DFT results

compound & space group & system & theory & result \\
\hline
HfN & P6$_3$mc & - & DFT (PBE) & near-Fermi-level density of states (DOS, window half-width ≈ 0.2 eV) 0.706 states/eV per atom; average v$_F$ 3.782 10⁵ m/s \\
HfMoN$_2$ & P$\bar{6}$m2 & (11$\bar{2}$0) biaxial strain, ε = +1% & DFT (PBEsol) & near-Fermi-level density of states (DOS, window half-width ≈ 0.2 eV) 0.610 states/eV per atom; E$_{strained}$ − E$_{unstrained}$ 3.179 meV atom⁻¹; average in-plane stress (tensile positive) 5.085 GPa \\